DFT results

When Ga2Al4N5As (space group #8) is calculated with DFT-PBEsol, the density of states within about 0.4 eV of the Fermi level is 0.048 states/eV per atom.
We ran r2SCAN+SOC on Pb(Al) (site 1 of 4) in Sr3CaAl8 (space group #156) (1 in 24) and found that its density of states within about 0.4 eV of the Fermi level is 0.459 states/eV per atom.
When a neutral Zn vacancy in Ni4Zn (space group R-3m) (35-atom cell) is calculated with SOGGA11, the density of states within about 0.4 eV of the Fermi level is 1.428 states/eV per atom, the spin polarisation near the Fermi level is -40.12 %, the net spin moment of the cell is 11.38 μB and the largest spin moment on one atom is 0.575 μB.
We ran hybrid DFT (HSE06) on a neutral Pt vacancy (next to 8 Pt and 4 V) in VPt6Pd (space group P4/mmm) (32-atom cell) and found that its density of states within about 0.4 eV of the Fermi level is 0.653 states/eV per atom.
We ran DFT-PBEsol on Hf(Zr) in ScZrCoZn (space group #216) (12.5% Hf) and found that its density of states within about 0.4 eV of the Fermi level is 0.786 states/eV per atom, its net spin moment of the cell is 0.090 μB and its largest spin moment on one atom is 0.465 μB.
We ran HLE17 on Al(Sn) (10-fold site) in Pt2Sn3 (space group #194) (4.17% Al) and found that its density of states within about 0.4 eV of the Fermi level is 0.345 states/eV per atom.
We ran DFT-PBEsol on In(Ir) (4-fold site) in La2Ir3AgSb4 (space group #115) (1 in 12) and found that its density of states within about 0.4 eV of the Fermi level is 0.402 states/eV per atom.
When MnSe (space group P4/nmm) is calculated with r2SCAN+rVV10, the density of states within about 0.4 eV of the Fermi level is 0.003 states/eV per atom and the largest spin moment on one atom is 4.069 μB.
When Si(Cr) in L12 CrPt3 (space group #221) (1 in 8) is calculated with DFT-PBEsol, the density of states within about 0.4 eV of the Fermi level is 1.044 states/eV per atom, the spin polarisation near the Fermi level is 57.84 %, the net spin moment of the cell is 19.14 μB and the largest spin moment on one atom is 2.764 μB.
When Li(Zn) (14-fold site) in NbCu2Zn3 (space group #123) (1 in 12) is calculated with r2SCAN+SOC, the density of states within about 0.4 eV of the Fermi level is 0.341 states/eV per atom.
When a neutral Hf vacancy in HfMoCr4 (space group F-43m) (24-atom cell) is calculated with hybrid DFT (HSE06), the density of states within about 0.4 eV of the Fermi level is 0.502 states/eV per atom.
We ran optB86b-vdW on Cl substituting for O (site 2 of 8) in MgNb3O8 (space group Cm) (12.5% Cl) and found that its density of states within about 0.4 eV of the Fermi level is 0.368 states/eV per atom.
We ran hybrid DFT (HSE06) on Sn(Sb) in Y8GaSb3Te4 (space group #166) (1 in 6) and found that its density of states within about 0.4 eV of the Fermi level is 0.231 states/eV per atom.
When a neutral La vacancy (site 1 of 2) in La6CO5 (space group C2/m) (36-atom cell) is calculated with DFT (r2SCAN), the density of states within about 0.4 eV of the Fermi level is 0.334 states/eV per atom.
When MnGa2SbO8 (space group Cmmm) is calculated with r2SCAN+rVV10, the density of states within about 0.4 eV of the Fermi level is 0.255 states/eV per atom, the spin polarisation near the Fermi level is 74.21 % and the largest spin moment on one atom is 2.411 μB.
We ran hybrid DFT (HSE06) on Nb(Mo) (site 3 of 3) in WMo6 (space group #139) (8.33% Nb) and found that its density of states within about 0.4 eV of the Fermi level is 0.418 states/eV per atom.